With rev-vdW-DF2, we obtain for the band of the O-H stretch of OH bonded to Hf (the highest in wavenumber of 3 such; one mode per cell) at the reacting site after the step O-Hf(C5H5)(OH)2* + H2O → O-Hf(OH)3* + CpH (earlier: HfCp(NMe2)3 binds at O-H and loses NMe2 as HNMe2, then H2O replaces the grafted group's NMe2 with OH, releasing HNMe2 (twice)) on α-cristobalite SiO2(101) with 4.9 single silanols per nm² (1.6 nm² cell) (remark: the product may have lower forms) an average length of the stretching bonds of 0.963 Å.
Calculations on one impact of a neutral 50 eV Ar atom on single-layer MoS₂ (impact at 75° to the surface normal on a slab at 0 K, incoming line at perpendicular distances of 1.74 and 1.81 Å from two uppermost S atoms, depth positive below the highest host atom and negative above) with r²SCAN molecular dynamics (remark: one trajectory, not a mean) yield a kinetic energy of the substrate at t = 0.8 fs of 0.00 eV, a kinetic energy of the substrate at t = 5 fs of 0.00 eV, a kinetic energy of the substrate at t = 9.2 fs of 0.00 eV, a kinetic energy of the substrate at t = 13.4 fs of 0.00 eV, a kinetic energy of the substrate at t = 17.6 fs of 0.00 eV and a kinetic energy of the substrate at t = 21.8 fs of 0.00 eV.